According to HSE06@PBE, a sheet of WTeS (C2/m) (1 layer) has an electron affinity (EA) of 3.1 eV.